{"formula": "Cd4ZnTe5", "sg": "Cm", "xc": "Stillinger-Weber (force field)", "wavenumber of the lowest-lying optical phonon at the Brillouin zone centre (negative if imaginary) [1/cm]": 56.62}
{"formula": "Cu4BN2Cl", "sg": "P4/mmm", "xc": "PET-OMAD-S (machine-learned potential)", "wavenumber of the lowest-lying optical phonon at the Brillouin zone centre (negative if imaginary) [1/cm]": 49.37}
{"formula": "GeSi2", "sg": "P-3m1, No. 164", "case": "+1.2% axial strain in the [1-100] direction", "xc": "GFN1-xTB (tight binding)", "wavenumber of the lowest-lying optical phonon at the Brillouin zone centre (negative if imaginary) [1/cm]": 60.63}
{"formula": "In2AlP2As", "sg": "P3m1", "xc": "MACE-MPA-0+D3(BJ) (machine-learned potential)", "wavenumber of the lowest-lying optical phonon at the Brillouin zone centre (negative if imaginary) [1/cm]": 47.44}
{"formula": "WGeSi2O8", "sg": "C2/m, No. 12", "xc": "PET-MAD-S 1.6 (machine-learned potential)", "wavenumber of the lowest-lying optical phonon at the Brillouin zone centre (negative if imaginary) [1/cm]": 156.4}
{"formula": "Ge2SeTe", "sg": "P4/mmm", "case": "at 1.5 GPa", "xc": "AM05", "wavenumber of the lowest-lying optical phonon at the Brillouin zone centre (negative if imaginary) [1/cm]": -97.96}
{"formula": "ordered In0.75Ga1.25NAs", "sg": "P3m1, No. 156", "xc": "PET-MAD-S 1.6 (machine-learned potential)", "wavenumber of the lowest-lying optical phonon at the Brillouin zone centre (negative if imaginary) [1/cm]": 28.89}
{"formula": "Ga2AlPAs2", "sg": "P3m1, No. 156", "xc": "DFT (PBEsol)", "wavenumber of the lowest-lying optical phonon at the Brillouin zone centre (negative if imaginary) [1/cm]": 55.63}
{"formula": "t-Te", "case": "(0001) plane strained biaxially by +1.6%", "xc": "PBE+D3(BJ)", "wavenumber of the lowest-lying optical phonon at the Brillouin zone centre (negative if imaginary) [1/cm]": 82.40}
{"formula": "Se2S", "sg": "C2, No. 5", "case": "(001) plane strained biaxially by -3%", "xc": "PBE+D3(BJ)", "wavenumber of the lowest-lying optical phonon at the Brillouin zone centre (negative if imaginary) [1/cm]": 131.9}
{"formula": "MgCd2S2Se", "sg": "P3m1", "case": "-2.4% biaxial strain in the (11-20) plane", "xc": "DFT (PBEsol)", "wavenumber of the lowest-lying optical phonon at the Brillouin zone centre (negative if imaginary) [1/cm]": 30.37}
{"formula": "Ni3S2", "sg": "R32, No. 155", "case": "under biaxial strain of +3% in the (0001) plane, other dimensions fixed", "xc": "MACE-MPA-0 (machine-learned potential)", "wavenumber of the lowest-lying optical phonon at the Brillouin zone centre (negative if imaginary) [1/cm]": 123.2}
{"formula": "Pb6C5Ge", "sg": "Cm, No. 8", "xc": "PET-OMat-S (machine-learned potential)", "wavenumber of the lowest-lying optical phonon at the Brillouin zone centre (negative if imaginary) [1/cm]": 41.48}
{"formula": "Tl2AgInCl6", "sg": "P-3m1, No. 164", "xc": "MACE-MPA-0 (machine-learned potential)", "wavenumber of the lowest-lying optical phonon at the Brillouin zone centre (negative if imaginary) [1/cm]": -47.09}
{"formula": "cubic WO3", "case": "(110) plane strained biaxially by +0.8%", "xc": "PBE+rVV10L", "wavenumber of the lowest-lying optical phonon at the Brillouin zone centre (negative if imaginary) [1/cm]": -307.4}
{"formula": "MgNi2O3", "sg": "P-3m1, No. 164", "case": "(0001) plane strained biaxially by -3%", "xc": "rigid-ion Morse (force field)", "wavenumber of the lowest-lying optical phonon at the Brillouin zone centre (negative if imaginary) [1/cm]": 160.3}
{"formula": "Y2ScAlO6", "sg": "P4/mmm", "xc": "MACE-MPA-0 (machine-learned potential)", "wavenumber of the lowest-lying optical phonon at the Brillouin zone centre (negative if imaginary) [1/cm]": -221.2}
{"formula": "Ca4FeTaO8", "sg": "Cmmm", "xc": "SevenNet-l3i5 (machine-learned potential)", "wavenumber of the lowest-lying optical phonon at the Brillouin zone centre (negative if imaginary) [1/cm]": -167.8}
{"formula": "CaCoCl5", "sg": "C2/c, No. 15", "xc": "PET-OMat-S (machine-learned potential)", "wavenumber of the lowest-lying optical phonon at the Brillouin zone centre (negative if imaginary) [1/cm]": -42.93}
{"formula": "NbW", "sg": "Cmmm, No. 65", "xc": "DFT (PBE)", "wavenumber of the lowest-lying optical phonon at the Brillouin zone centre (negative if imaginary) [1/cm]": 164.4}
{"formula": "LiAuF6", "sg": "R-3, No. 148", "case": "(0001) plane strained biaxially by +0.8%", "xc": "r2SCAN meta-GGA", "wavenumber of the lowest-lying optical phonon at the Brillouin zone centre (negative if imaginary) [1/cm]": 123.2}
{"formula": "CrFe2Co2Ni7", "sg": "P-4m2", "xc": "MEAM (force field)", "wavenumber of the lowest-lying optical phonon at the Brillouin zone centre (negative if imaginary) [1/cm]": 97.84}
{"formula": "1T-HfSe2", "sg": "P-3m1", "case": "+3% biaxial strain in the (0001) plane", "xc": "PBE+D3(BJ)", "wavenumber of the lowest-lying optical phonon at the Brillouin zone centre (negative if imaginary) [1/cm]": 97.42}
{"formula": "ScIn2GaO6", "sg": "R3, No. 146", "case": "(0001) plane strained biaxially by -2.4%", "xc": "DFT (PBE)", "wavenumber of the lowest-lying optical phonon at the Brillouin zone centre (negative if imaginary) [1/cm]": 129.5}
{"formula": "CoPbH3", "sg": "Cmcm, No. 63", "xc": "rVV10", "wavenumber of the lowest-lying optical phonon at the Brillouin zone centre (negative if imaginary) [1/cm]": -58.85}
{"formula": "RuRhAl2", "sg": "P4/mmm, No. 123", "xc": "PET-OMat-S (machine-learned potential)", "wavenumber of the lowest-lying optical phonon at the Brillouin zone centre (negative if imaginary) [1/cm]": 136.7}
{"formula": "FeCo2Pd", "sg": "P2/m, No. 10", "xc": "EAM (force field)", "wavenumber of the lowest-lying optical phonon at the Brillouin zone centre (negative if imaginary) [1/cm]": 85.32}
{"formula": "MoS2", "case": "isolated sheet, under an in-plane biaxial strain of -2.4%", "xc": "PET-OMat-S (machine-learned potential)", "wavenumber of the lowest-lying optical phonon at the Brillouin zone centre (negative if imaginary) [1/cm]": 284.1}
{"formula": "rhombohedral Sb", "case": "(0001) plane strained biaxially by +1%", "xc": "DFT (PBE)", "wavenumber of the lowest-lying optical phonon at the Brillouin zone centre (negative if imaginary) [1/cm]": 94.60}
{"formula": "Hf3Nb2O10", "sg": "I4/mmm, No. 139", "xc": "MACE-MPA-0 (machine-learned potential)", "wavenumber of the lowest-lying optical phonon at the Brillouin zone centre (negative if imaginary) [1/cm]": 48.27}
{"formula": "ordered AlSe0.5S0.5", "sg": "P-6m2, No. 187", "case": "(0001) plane strained biaxially by -1.2%", "xc": "PBE+D3(BJ)", "wavenumber of the lowest-lying optical phonon at the Brillouin zone centre (negative if imaginary) [1/cm]": 24.09, "one-third of the trace of the high-frequency dielectric tensor": 6.518}
{"formula": "ordered LiTa0.5Nb0.5O3", "sg": "P4/mmm, No. 123", "xc": "DFT (PBEsol)", "wavenumber of the lowest-lying optical phonon at the Brillouin zone centre (negative if imaginary) [1/cm]": -233.6, "one-third of the trace of the high-frequency dielectric tensor": 5.723, "directionally averaged long-wavelength refractive index": 2.392, "optical anisotropy Δn (n_e − n_o)": -0.002}